Computed values

1. ScSnIO6 (P312): MACE-MPA-0 (machine-learned potential) G_VRH 29.60 GPa, Hill-averaged Young's modulus 78.72 GPa, C11 162.7 GPa, C12 97.78 GPa, C13 44.74 GPa, C33 76.28 GPa
2. tetragonal Cs2PbCl2Br2 (I4/mmm): SevenNet-0 (machine-learned potential) G_VRH 3.36 GPa, Hill-averaged Young's modulus 9.33 GPa, C11 30.36 GPa, C12 6.78 GPa, C13 7.55 GPa, C33 21.13 GPa
3. tetragonal RuNi2Zn3 (P4/mmm): MACE-MPA-0 (machine-learned potential) G_VRH 43.95 GPa, Hill-averaged Young's modulus 119.7 GPa, C11 156.1 GPa, C12 142.4 GPa, C13 132.8 GPa, C33 171.8 GPa
4. monoclinic SnGeSi2O8 (C2/m): PET-OMAD-S (machine-learned potential) G_VRH 145.2 GPa, Hill-averaged Young's modulus 364.3 GPa, Poisson's ratio from the Hill-averaged bulk and shear moduli 0.254, longitudinal wave velocity of the polycrystalline aggregate 8.855 km s⁻¹, aggregate shear-wave velocity VS 5.085 km s⁻¹, θD from the mean sound velocity 801.0 K